First-principles data

Sr3LaO4 in C2/m | r2SCAN | elongation of the Wulff shape 1.21 | flatness of the equilibrium crystal habit 1.072 | Wulff-averaged surface energy 0.52 J m-2 | formation energy of a 5 nm nanoparticle -2.875 eV/atom | Wadell sphericity of the Wulff polyhedron 0.88
Hf4N3 in R3m, No. 160 | r²SCAN+rVV10 | elongation of the Wulff shape 1.08 | flatness of the equilibrium crystal habit 1 | Wulff area fraction of the main facet family 48.6 % | Wulff-averaged surface energy 2.32 J m-2 | formation energy of a 5 nm nanoparticle -1.475 eV/atom | Wadell sphericity of the Wulff polyhedron 0.93
Ti13In3 in Amm2 | r2SCAN | elongation of the Wulff shape 1.03 | flatness of the equilibrium crystal habit 1.02 | Wulff area fraction of the main facet family 36 % | Wulff-averaged surface energy 1.617 J m-2 | formation energy of a 5 nm nanoparticle 0.140 eV/atom | Wadell sphericity of the Wulff polyhedron 0.94
KZr4Te8 in R-3m | r²SCAN+rVV10 (remark: with most of the surface rearranged) | elongation of the Wulff shape 1 | flatness of the equilibrium crystal habit 2.63 | Wulff area fraction of the main facet family 40 % | Wulff-averaged surface energy 0.29 J m-2 | formation energy of a 5 nm nanoparticle -0.992 eV/atom | Wadell sphericity of the Wulff polyhedron 0.79